Calculated properties

ordered W0.5Mo0.5 (Amm2), (010)-oriented surface, thickness t = 8.9 Å by r²SCAN+SOC → E_vac − EF 4.80 eV